Computed values

Task: estimate the r²SCAN result for a neutral Sb-site vacancy (site 1 of 2) in AuSb4Sn5 (I4/mmm) (30-atom host supercell).
Answer: mean outward shift of the defect site's first shell of neighbours -0.156 Å and largest shift of a host atom 1.044 Å